Simulation summary

zinc-blende ZnS, complex of an aluminum-for-zinc substitution and an aluminum-for-zinc substitution, charge 0, atom: Al with 4 S at 2.32 to 2.80 Å and 1 Al at 2.56 Å, part of the defect / r²SCAN ΔSCF (remark: such values missed their lab check, which had only other elements) / Al 2p BE shift referenced to the aluminum-on-zinc defect with charge +1 -1.57 eV / initial-state contribution to the Al 2p core-level shift relative to substitutional Al on the Zn site in charge state +1 -1.26 eV / final-state contribution to the Al 2p core-level shift relative to Al on the Zn site in charge state +1 -0.31 eV
Al1 N1, complex of an oxygen-for-nitrogen substitution and a scandium-for-aluminum substitution, charge -1, atom: Al with 1 O at 1.77 Å and 3 N at 1.87 to 1.91 Å, 1.8 Å from the defect / r²SCAN ΔSCF (remark: such values missed their lab check, which had only other elements) / Al 2p core-level shift (CLS) referenced to the ideal bulk crystal -0.23 eV / initial-state Al 2p binding-energy shift with respect to the pristine crystal -0.18 eV / final-state contribution to the Al 2p core-level shift relative to the perfect crystal -0.05 eV
a-HfO2-coated a-Al2O3, Al atom (bonded to 4 O at 1.81 to 2.06 Å; 1.7 Å from the defect's centre; at the interface) at an O vacancy (charge -2; 0.5 Å into the amorphous HfO2 from the interface) in a stack / PBEsol ΔSCF on HSE06 geometries (remark: atoms' shifts narrowly missed their lab check; one small model of the interface; includes a wider rearrangement of the stack; the frozen core made Al's shifts 12% off in test molecules) / Al 2p chemical shift relative to the same atom in the absence of the defect -1.16 eV / contribution of initial-state effects to the aluminum 2p XPS shift compared with the same atom without the defect -0.44 eV / final-state relaxation contribution to the Al 2p BE shift vs. the same atom with no defect -0.72 eV
amorphous Al2O3 film on a β-Ga2O3(-201) substrate, Al atom (bonded to 2 F at 1.78 to 1.92 Å and 3 O at 1.78 to 1.83 Å; bonded to the added F; 0.6 Å into the amorphous Al2O3 from the interface) at an O vacancy with added 2 F (charge 0; 0.9 Å into the amorphous Al2O3 from the interface) in a stack / HSE06 ΔSCF (remark: atoms' shifts narrowly missed their lab check; one small model of the interface; the glass has partly ordered; the frozen core made Al's shifts 12% off in test molecules) / Al 2p chemical shift relative to the same atom in the absence of the defect 0.47 eV
Al2O3 film on the Al0.25Ga0.75N(0001) substrate, Al atom (bonded to 4 O at 1.73 to 1.81 Å; 2.2 Å from the defect's centre; 2.6 Å into the amorphous Al2O3 from the interface at the Ga face (0001) of Al0.25Ga0.75N) at an O vacancy (charge +2; 3.0 Å into the amorphous Al2O3 from the interface at the Ga face (0001) of Al0.25Ga0.75N) in a stack / PBEsol ΔSCF on HSE06 geometries (remark: atoms' shifts narrowly missed their lab check; one small model of the interface; the glass has partly ordered; the frozen core made Al's shifts 12% off in test molecules) / Al 2p chemical shift relative to the same atom in the absence of the defect 1.05 eV / contribution of initial-state effects to the aluminum 2p XPS shift compared with the same atom without the defect 0.98 eV / final-state relaxation contribution to the Al 2p BE shift vs. the same atom with no defect 0.07 eV